hexagonal ScHfB4 (P6/mmm), 1 + 1 superlattice by DFT (PBEsol) => density of states within about 0.4 eV of the Fermi energy 0.216 states/eV per atom, modulus of rigidity (Hill average) 229.2 GPa, Hill Young's modulus EH 515.0 GPa, elastic constant C11 572.5 GPa, elastic constant C12 53.95 GPa, elastic constant C13 99.28 GPa
tetragonal ZrScSi2Sb2 (P4mm) by DFT (PBEsol) => density of states within about 0.2 eV of the Fermi energy 0.453 states/eV per atom, modulus of rigidity (Hill average) 76.81 GPa, Hill Young's modulus EH 183.4 GPa, elastic constant C11 180.8 GPa, elastic constant C12 62.40 GPa, elastic constant C13 58.59 GPa
NaInSiO4 (I-4) by DFT (PBEsol) => ΔEf -2.1 eV/atom
tetragonal ScB3N4 (P-4m2) by PET-OMat-S (machine-learned potential) => ΔEf -0.9 eV/atom
tetragonal ScBaGeF (P4/nmm), +2% biaxial strain in the (110) plane by DFT (PBEsol) (remark: without LO-TO splitting) => maximum zone-center phonon frequency (no LO-TO splitting) 254 cm-1
tetragonal Rb2GeCl5Br (I4mm) by hybrid DFT (HSE06) => unit cell dimension a 7.262 Å, cell length c 10.22 Å, ρ 3.085 g cm⁻³, mean NN distance 2.616 Å, average nearest-neighbor distance around Rb (CN = 12) 3.633 Å
HfOsCoGa (F-43m) by hybrid DFT (HSE06) (remark: doubtful) => computed min. direct gap 0.427 eV
rhombohedral bismuth (R-3m), +3% uniaxial strain along [1-100] by r²SCAN+rVV10 => density of states within about 0.2 eV of the Fermi energy 0.066 states/eV per atom, E_strain 4.063 meV per atom, axial stress under uniaxial loading (tensile positive) 0.622 GPa
triclinic CdZn3Mg2O6 (P1) by MACE-MPA-0+D3(BJ) (machine-learned potential) => volume per atom 13 Å³ per atom
B1 hafnium carbide, +1% biaxial strain in the (111) plane by DFT (PBEsol) (remark: without LO-TO splitting) => maximum zone-center phonon frequency (no LO-TO splitting) 442 cm-1
hexagonal SnHgYb (P6_3mc), -1% biaxial strain in the (0001) plane by MACE-MPA-0 (machine-learned potential) => E_strain 2.241 meV per atom, ⟨σ∥⟩ (tension positive) -1.412 GPa
orthorhombic platinum digermanide (PtGe2) (Pnnm), -1% biaxial strain in the (001) plane by DFT (PBEsol) => computed VBM–CBM gap 0.0 eV [expt.: unstrained PtGe2 (Pnnm): band gap = 0 eV (metallic, no gap)]
monoclinic AgAuRb2Te2 (C2/m) by r²SCAN+D4 => mh* (harmonic average over directions) 0.835 m0
monoclinic Tl2AgKO2 (Cm) by hybrid DFT (HSE06) => volume per atom 23 Å³ per atom
monoclinic NbTaCa4N6 (C2) by DFT (PBEsol) => volume per atom 13 Å³ per atom
Sc2Bi3Sb3S12 (R3) by DFT (r2SCAN) => volume per atom 26 Å³ per atom